Calculated properties

Al4PN3, two-dimensional structure; DFT (LDA) (remark: doubtful: it includes the strain energy of another functional's geometry); energy of mixing from AlN and AlP as such sheets 174.9 meV/atom